With PET-OMAD-S (machine-learned potential), we obtain for ReB$_2$ (R$\bar{3}$m) (under biaxial strain of +1.6% in the (10$\bar{1}$0) plane) an energy relative to the unstrained cell of 8.505 meV/atom and a mean in-plane stress, positive in tension of 9.637 GPa.
Calculations on ordered Sc$_{0.5}$In$_{0.5}$N (I4$_1$/amd) (under biaxial strain of +1.5% in the (001) plane, other dimensions fixed) with GGA-PBEsol yield an energy relative to the unstrained cell of 6.424 meV/atom and a mean in-plane stress, positive in tension of 5.889 GPa.
Calculations on Li2Ga2S3Se (C2) (+6.75% shear strain between [001] and [010]) with r²SCAN yield an energy relative to the unstrained cell of 7.621 meV/atom and a shear stress of 1.746 GPa.
Calculations on Ba2AgAuSb2 (Pc) (+1% uniaxial strain along [100]) with GGA-PBEsol yield an energy relative to the unstrained cell of 0.518 meV/atom and a uniaxial stress, positive in tension of 0.540 GPa.
With r²SCAN, we obtain for ordered In$_{0.5}$Al$_{0.5}$N (Pmc2$_1$) (under biaxial strain of -1.6% in the (010) plane) an energy relative to the unstrained cell of 6.932 meV/atom and a mean in-plane stress, positive in tension of -5.270 GPa.
With r2SCAN+D3(BJ), we obtain for T-NbYO$_4$ (+1.5% strain along [001], no Poisson relaxation) an energy relative to the unstrained cell of 1.862 meV/atom and a uniaxial stress, positive in tension of 3.196 GPa.
Calculations on B$_4$N$_2$PAs (R3m) (-1% axial strain in the [0001] direction) with GFN1-xTB (tight binding) yield an energy relative to the unstrained cell of 1.555 meV/atom and a uniaxial stress, positive in tension of -5.394 GPa.
Calculations on ordered Mg$_{0.5}$Zn$_{0.5}$Te (I$\bar{4}$2d) (under biaxial strain of -1% in the (110) plane) with PET-OMAD-S (machine-learned potential) yield an energy relative to the unstrained cell of 1.245 meV/atom and a mean in-plane stress, positive in tension of -0.671 GPa.
With BEEF-vdW, we obtain for AlP (P4$_2$/mnm) (under biaxial strain of +1.5% in the (100) plane, other dimensions fixed) an energy relative to the unstrained cell of 5.432 meV/atom and a mean in-plane stress, positive in tension of 2.647 GPa.
With Tersoff (force field), we obtain for GeSi2 (Imma) (-1% uniaxial strain along [010]) an energy relative to the unstrained cell of 0.950 meV/atom and a uniaxial stress, positive in tension of -1.446 GPa.
Calculations on WTlOBr4 (C2/m) (+1.6% biaxial strain in the (100) plane) with r2SCAN+rVV10 (remark: doubtful: two programs disagree under rVV10) yield an energy relative to the unstrained cell of 6.006 meV/atom.
With GGA-PBEsol, we obtain for AlSc$_2$YN$_4$ (Cmmm) (under biaxial strain of +2.4% in the (010) plane) an energy relative to the unstrained cell of 13.22 meV/atom and a mean in-plane stress, positive in tension of 7.410 GPa.
Calculations on AlInS$_3$ (R3c) (-1.5% axial strain in the [0001] direction) with PET-OMat-S (machine-learned potential) yield an energy relative to the unstrained cell of 1.400 meV/atom and a uniaxial stress, positive in tension of -1.378 GPa.
With MACE-MPA-0 (machine-learned potential), we obtain for ScBaSiF (P4/nmm) (under biaxial strain of +0.75% in the (100) plane) an energy relative to the unstrained cell of 0.647 meV/atom and a mean in-plane stress, positive in tension of 0.539 GPa.
With GGA-PBEsol, we obtain for ordered In$_{0.5}$Ga$_{0.25}$Al$_{0.25}$P (Cm) (under biaxial strain of -3.6% in the (100) plane, other dimensions fixed) an energy relative to the unstrained cell of 35.96 meV/atom and a mean in-plane stress, positive in tension of -7.577 GPa.
Calculations on Mg2Al2Te4Se (P-3m1) (+1% uniaxial strain along [1-100]) with vdW-DF yield an energy relative to the unstrained cell of 0.607 meV/atom and a uniaxial stress, positive in tension of 0.611 GPa.